Computed values

According to HSE06, an O vacancy with added H near the interface of monoclinic HfO<sub>2</sub>(001) on amorphous SiO<sub>2</sub> (5.9 Å from interface 1, on the monoclinic HfO<sub>2</sub> side) (remark: one site in one model; not checked against measurements) has a binding energy (positive if bound) relative to interstitial H 4.7 Å into the monoclinic HfO2 (Fermi level at mid-gap of monoclinic HfO2) of 0.97 eV.